Simulation summary

Task: estimate the DFT-LDA result for the trigonal Cu2ScCaGe2 (11-20) surface (P-3m1, trigonal) (6.3 Å slab).
Answer: density of states within about 0.2 eV of the Fermi level 0.717 states/eV per atom

Task: estimate the HSE12s result for Nb substituting for Ti in TiCu2Al (Fm-3m) (1 in 8).
Answer: density of states within about 0.4 eV of the Fermi level 0.354 states/eV per atom

Task: estimate the r2SCAN+D3(BJ) result for a nanosheet of monoclinic ZrS2I2 (C2/m, monoclinic) (2 monolayers).
Answer: ionization energy 6.27 eV

Q: What does GGA-PBEsol give for a (010) film of Y2GeAs (about 11 Å thick (on the ordered crystal's own axes), with Sc for the outermost Y)?
A: The mean distance to the nearest neighbour is 2.787 Å, the height between the outermost atoms is 8.398 Å and the distance from a replaced site to the nearest atom of the rest of the film is 2.884 Å.

Q: What does r²SCAN give for WCo8 (I4/mmm)?
A: The volume is 11.3 Å³/atom.

Task: estimate the PET-OMat-S (machine-learned potential) result for cubic FeCa3O (Pm-3m, cubic).
Answer: longitudinal speed of sound in a polycrystal 5.232 km/s, transverse speed of sound in a polycrystal 3.100 km/s and elastic Debye temperature 358.7 K

Task: estimate the HISS result for the tetragonal NiNa2RbO2 (100) surface (I4/mmm, tetragonal) (9.3 Å slab) (remark: doubtful: this k-mesh is coarse for a metal).
Answer: ionization energy 3.56 eV

Q: What does DFT-LDA give for the tetragonal AlAuTa2 (110) surface (P4/mmm, tetragonal) (4.0 Å slab)?
A: The density of states within about 0.2 eV of the Fermi level is 0.731 states/eV per atom.